With LDA, we obtain for AlSiCN in #156 (at 8 GPa) a theoretical smallest direct gap of 4.609 eV.

With r2SCAN, we obtain for ruthenium(III) oxide in #167 a density of 7.943 g/cm³, a mean distance to the nearest neighbour of 2.031 Å, a lattice constant a of 5.258 Å, a lattice constant c of 13.10 Å and a mean distance from the Ru site to its 6 nearest neighbours of 2.056 Å.

Calculations on GeTiO4 in #9 (ε_biax = +1% in the (100) plane) with GW (G₀W₀@r2SCAN) (remark: doubtful: the step to a band edge, which was taken from another method's bands, may not hold here) yield a theoretical band gap of 7.00 eV.

With HSE06, we obtain for Si2CGe in P-4m2 (-1% uniaxial strain along [100]) a volume of 14.9 Å³ per atom.

With r2SCAN, we obtain for Hg2Mg4SeTe5 in #156 ([11-20] axis strained uniaxially by -0.8%) (remark: without LO-TO splitting) a top optical phonon of 300 cm⁻¹.

With PBEsol+DMFT, we obtain for Mg5TiSn2 in #21 a theoretical band gap of 0.00 eV.

With PBEsol, we obtain for Bi4Al3N7 in #160 (remark: without LO-TO splitting) a top optical phonon of 552 cm⁻¹.

With HSE06, we obtain for Na2Al2Po3Te in #42 a theoretical band gap of 1.61 eV.

Calculations on ordered BeHg2Se2.5Te0.5 in #156 with PET-OMAD-S (machine-learned potential) yield an elastic constant C44 of 17.32 GPa, a Poisson's ratio (Hill average) of 0.364, a longitudinal speed of sound in a polycrystal of 3.128 km/s, a transverse speed of sound in a polycrystal of 1.448 km/s and an elastic Debye temperature of 165.2 K.

Calculations on In2AlNSb2 in #119 with r2SCAN+SOC yield an energy of formation of 0.06 eV per atom.

Calculations on BaHfSb2O8 in #12 with PBEsol yield a volume of 16.9 Å³ per atom.

Calculations on MnBeZn2O4 in #121 with SevenNet-l3i5 (machine-learned potential) yield an elastic constant C44 of 75.65 GPa, a Poisson's ratio (Hill average) of 0.338, a longitudinal speed of sound in a polycrystal of 6.391 km/s, a transverse speed of sound in a polycrystal of 3.158 km/s and an elastic Debye temperature of 473.5 K.

With PBEsol, we obtain for Fr2MoOBr5 in #107 an elastic Debye temperature of 105.3 K.

Calculations on Ti2VAu in #40 with PBEsol yield a volume of 15.2 Å³ per atom.

With LAK, we obtain for ordered Ga2.5Al0.5NP2 in #156 (ε_biax = +0.8% in the (11-20) plane) a theoretical band gap of 0.00 eV.

With r2SCAN, we obtain for Fe2Co in #139 (at 16 GPa) a net moment of 2.42 μB per atom.

With r2SCAN, we obtain for TiCrN2 in #12 a net moment of 0.51 μB per atom.

Calculations on La3AuIn2 in P4/mmm with r2SCAN yield a theoretical band gap of 0.00 eV.

With PET-MAD-S 1.6 (machine-learned potential), we obtain for K3NaN4Br2 in Cm (remark: without LO-TO splitting) a top optical phonon of 1941 cm⁻¹.

Calculations on AgAuN4Te2 in #2 with rVV10 yield a shear modulus (Hill average) of 3.56 GPa, a Young's modulus (Hill average) of 9.53 GPa, a highest zone-centre vibration of the computed cell of 2291 cm⁻¹ and a Poisson's ratio (Hill average) of 0.337.

With r2SCAN, we obtain for Rb2ZnGeSe4 in #121 (ε_biax = -2% in the (100) plane) a theoretical band gap of 2.07 eV.

With r2SCAN, we obtain for Mg3Te2S in #9 (ε_biax = -1.5% in the (001) plane) (remark: without LO-TO splitting) a top optical phonon of 327 cm⁻¹.

With r2SCAN, we obtain for ZrTiNi in #129 a lowest optical phonon at the zone centre (negative if imaginary) of 66.09 cm⁻¹.

With rigid-ion Morse (force field), we obtain for titanium orthosilicate in #30 (remark: doubtful: it relaxed to a cell whose proportions differ from the given one's by over 8%; without LO-TO splitting) a top optical phonon of 955 cm⁻¹.

Calculations on LaCd2SnGe in I4mm with r2SCAN yield a volume of 25.1 Å³ per atom.

Calculations on FrLiS in #63 with DD-r2SCANH yield a theoretical smallest direct gap of 4.054 eV.

With rVV10, we obtain for ordered In0.5Al0.5P in #122 (remark: without LO-TO splitting) a top optical phonon of 423 cm⁻¹.

With MACE-MPA-0 (machine-learned potential), we obtain for Sc2NiTl in #123 (remark: without LO-TO splitting) a top optical phonon of 197 cm⁻¹.

Calculations on MgHfNiZn in #216 with PBEsol yield an elastic Debye temperature of 331.1 K.

With SevenNet-0 (machine-learned potential), we obtain for RuRh4Al5 in #123 an elastic constant C44 of 67.13 GPa, a Poisson's ratio (Hill average) of 0.371, a longitudinal speed of sound in a polycrystal of 5.932 km/s, a transverse speed of sound in a polycrystal of 2.690 km/s and an elastic Debye temperature of 378.6 K.

With PBEsol, we obtain for BaRhGe3 in #42 a theoretical band gap of 0.00 eV.

Calculations on Mg2PtO4 in #55 with r2SCAN (remark: without LO-TO splitting) yield a top optical phonon of 649 cm⁻¹.